| Compound | Space group | System | Method | Remark | Result |
|---|---|---|---|---|---|
| In2 O5 P1 | P-1, no. 2 | hydrogen in an interstitial position, at the allowed chemical potentials that minimize its formation energy | r2SCAN with HSE06 band edges | further charges may be stable | formation energy ΔE$_{f}$ with the Fermi level at the center of the bandgap 0.74 eV |
| Ba3 O6 Pt1 Zn1 | R-3c, no. 167 | nitrogen substitutional on oxygen | DD-RSH-CAM | - | ε(+/0) − E$_{v}$ 1.50 eV; E$_{c}$ − ε(+/0) 4.04 eV; ε(0/−) − E$_{v}$ 2.82 eV; E$_{c}$ − ε(0/−) 2.71 eV |